Calculated properties

Ru in P6_3/mmc, hexagonal, open [1-100] step on the (0001) surface, unreconstructed monatomic steps, vicinal (11-26) surface, terrace width 4.0 Å, averaged over the two alternating steps and over Ru atoms with coordination number 6 (cutoff 3.15 Å) / DFT (PBEsol) / outward displacement from the bulk position normal to the vicinal surface: -0.18 Å / average bond length change relative to bulk: -3.4 % / εd − EF (occupied states only): -2.51 eV
Mo in Im-3m, cubic, step edge parallel to [01-1] (vicinal tilt toward (111)) between (211) terraces, 13-fold coordinated Mo atom (neighbors within 3.25 Å) on the stepped (533) surface with 14.4 Å wide terraces and unreconstructed single-layer steps / DFT (PBEsol) / outward displacement from the bulk position normal to the vicinal surface: 0.10 Å / average bond length change relative to bulk: -0.8 % / εd − EF (occupied states only): -2.66 eV
WSi2(103) surface in I4/mmm, tetragonal, C11b structure, 16.2 Å thick slab, relaxed (1×1) surface cell, cleaved at an interlayer spacing of 2.00 Å, mixed W–Si termination on both surfaces, topmost Si atom / DFT (r2SCAN) / z − z_bulk (z along the outward surface normal): 0.06 Å / lateral displacement relative to the bulk-terminated position: 0.03 Å / Bader charge: -0.15 e / nearest Si–W separation: 2.592 Å
RuAl in Pm-3m, step along [011] on the Al-ended (100) surface, unreconstructed, one layer high, from the vicinal (2 -1 1) surface with terraces 4.2 Å wide, second lowest-energy edge termination in PBEsol at midway chemical potentials, whose least coordinated atom is Al with 4 neighbours, with 1 more Al atom per period than the crystal and its terraces would have, for the Al atom with 13 neighbours within 3.09 Å / DFT (PBEsol) / outward displacement from the bulk position normal to the vicinal surface: -0.01 Å / average bond length change relative to bulk: -0.4 %